Computed values

| Crystal | Symmetry | System | Theory | Remark | Result |
|---|---|---|---|---|---|
| Ge2Si5As | P-3m1 | - | HSE06 | - | calculated lowest direct bandgap 1.00 eV |
| WRe3Ru2B9 | P63mc | - | Meep, on r2SCAN | - | extinction ratio of the wire grid at 248 nm 40.3 dB; pass-axis transmittance of the wire grid at 248 nm 41 % |
| K6Mg3As4S12 | I-43d | - | HSE06 | - | ΔEf -0.99 eV atom⁻¹ |
| CsTiWO4(AsO4) | P3 | - | an optimally tuned hybrid (PBE-based) | - | tuned amount of Fock exchange in the short range 30.4 %; Wannier spread Ω of the orbital used for tuning 0.96 Å² |
| Ga2Al4Sb3As3 | C2 | - | r2SCAN+rVV10 | - | calculated lowest direct bandgap 1.51 eV |
| LiPd3H4 | Pbam | - | anisotropic Eliashberg theory in r2SCAN | - | r2SCAN superconducting critical temperature from the anisotropic Eliashberg equations 0.8 K |
| La3SbO3 | Pnma | - | HSE06 | - | calculated lowest direct bandgap 1.24 eV |
| magnesium germanium nitride | I-42d | (001) face | r2SCAN+rVV10 | may be polar | surface energy 2.83 J m-2 |